Computed values

Within optB88-vdW, the (101) face of CaSc₄Ni₅ (P4/mmm) (12.4 Å thick layer) is found to have a WF of 2.93 eV.
BaCa2PSb (P4mm) was studied in PBE0-1/3, where its calculated VBM–CBM gap equals 3.36 eV.
Arsenic on the nitrogen site (next to 6 Ta) in Ta₂MoN₃ (P6̄m2) (substitution level 1/12) was studied in LDA, where its density of states within about 0.4 eV of the Fermi energy equals 0.325 states/eV per atom.
The (001) face of Pb₂O₃ (P2₁/c) (3.6 Å thick layer) was studied in r²SCAN+rVV10, where its surface energy per unit area equals 0.84 J m-2.
The (100) face of Y₂VAsO₈ (I4̄m2) (3.5 Å thick layer) was studied in EV93, where its E_vac − E_CBM equals 2.84 eV.
Within SOGGA11, orthorhombic Ba₂SiO₄ (remark: doubtful: it includes the strain energy of another functional's geometry) is found to have a formation enthalpy of -2.60 eV/atom. Experiment gives Ba2SiO4 (Pnma) a formation enthalpy of -2287.8 kJ/mol, or -3.3874 eV/atom (298 K).
Within r²SCAN, Nb₂PtPd₉ (P4/mmm) is found to have an a-axis lattice constant of 3.936 Å and a c-axis length of 11.78 Å.
Within TM, Al substituting for Sn (site 2 of 2) in SnSi3 (P3m1) (1 in 8) (remark: doubtful: it includes the strain energy of another functional's geometry) is found to have a substitution energy of 0.02 eV.
Sc₂InS₄ (I4₁/amd) was studied in mBEEF, where its density of states within about 0.4 eV of the Fermi energy equals 0.361 states/eV per atom.
Within LDA, In substituting for Ga in Zr4GaSi (I422) (1 in 4) is found to have a density of states within about 0.4 eV of the Fermi energy of 0.873 states/eV per atom.
ordered Zn₁.₅Hg₀.₅V₂O₇ (C2) was studied in r²SCAN, where its mean bond length at the Zn site for 6-fold coordination equals 2.141 Å and its mean bond length at the Hg site for 6-fold coordination equals 2.412 Å.
The (001) face of HfGaAl (P4/nmm) (20.9 Å thick layer) was studied in HSE06, where its density of states within about 0.2 eV of the Fermi energy equals 0.366 states/eV per atom.
In₈Sn₃ (C2/m) was studied in r²SCAN+D3(BJ)-ATM (remark: doubtful: it includes the strain energy of another functional's geometry), where its formation enthalpy equals 0.05 eV/atom.
Neutral antimony on the arsenic site (site 3 of 3) in Ga₇As₅Sb₂ (Imm2) (28-atom supercell) was studied in HISS, where its calculated maximum bandgap in the neighbourhood of the Fermi energy equals 1.060 eV and its calculated E_LUMO − E_HOMO equals 1.060 eV.
Within HISS, the (101) surface of HfTi2Si2 (P4/mbm) (10.5 Å film) is found to have a calculated VBM–CBM gap of 0.00 eV.
The (101) face of Mg₂Au₂Ag (P4/mbm) (11.9 Å thick layer) was studied in HISS, where its calculated VBM–CBM gap equals 0.00 eV.